Crystal; Symmetry; System; Functional; Formation energy from the elements [eV atom⁻¹]; experiment
HfMn2Se4; P2/m, monoclinic; -; r²SCAN+rVV10; -1.19; -
Mo2S5; P1; -; DFT-r2SCAN; -0.83; -
K4Te3Zn; Pmc2_1, orthorhombic; spin polarization neglected; DFT-r2SCAN; -1.08; -
HfMoSe6Ta; P3, trigonal; -; r²SCAN+rVV10; -1.00; -
Na2O5PtZr; Pnma, orthorhombic; -; DFT-r2SCAN; -2.00; -
KO9RuSr2Tc2; I4/mmm, tetragonal; -; DFT-HSE06; -1.93; -
N3NaTiV; Pc, monoclinic; -; DFT-r2SCAN; -1.24; -
Al2As4W; P2_1, monoclinic; -; r²SCAN+rVV10; -0.28; -
Ag2CuP; P-1, triclinic; -; r²SCAN+rVV10; 0.00; -
Ag3GeInO5; P4/nmm, tetragonal; -; DFT-r2SCAN; -0.89; -
Cu4O4STe; P1, triclinic; -; r²SCAN+rVV10; -0.70; -
Al3C2; C2/c, monoclinic; -; DFT-r2SCAN; -0.17; -
Nb3S6Sb; P-6m2, hexagonal; -; r²SCAN+rVV10; -1.09; -
CoLa2Zn4; P4/nmm, tetragonal; -; DFT-r2SCAN; -0.22; -
Al2BeN4Sn; Pmn2_1, orthorhombic; -; r²SCAN+rVV10; -1.09; -
AlGe; P-1, triclinic; -; DFT-r2SCAN; 0.03; -
Pb2ZrO5; P21; -; r²SCAN+rVV10; -2.09; -
O2SZn3; P2_1, monoclinic; -; r²SCAN+rVV10; -1.39; -
Ga2O5Zn2; P6_3/mmc, hexagonal; -; DFT-r2SCAN; -1.84; -
L12 Mn3Sb; Pm-3m; -; DFT-r2SCAN; -0.08; -
iron dioxide; P4_2/mnm, tetragonal; -; DFT-r2SCAN; -1.41; -
GeO7Ru2; Pnma, orthorhombic; -; r²SCAN+rVV10; -1.24; -
tetragonal caesium azide; I4/mcm, tetragonal; -; r²SCAN+rVV10; -0.25; formation enthalpy = -20 kJ/mol (tetragonal)
Bi2Li3NaTl2; P-3m1, trigonal; -; r²SCAN+rVV10; -0.37; -
PtTi2O6; P21/c; -; DFT-r2SCAN; -2.42; -
LiAlH4; Cmmm; -; r²SCANh; -0.23; LiAlH4 (P21/c): formation enthalpy = -116 kJ/mol
GaGeBi2; R3m; -; r²SCAN+rVV10; 0.10; -
Bi3In4PdSb; P-43m, cubic; -; r²SCAN+rVV10; -0.01; -
Au2O4Sr3; P4/nmm, tetragonal; -; DFT-r2SCAN; -1.81; -
K2Hg(TeO3)2; P-1; -; DFT-r2SCAN; -1.25; -
LaMnO4Rh; P-1, triclinic; -; r²SCAN+U; -2.31; -
TiVSb; Pnma; -; DFT-r2SCAN; -0.39; -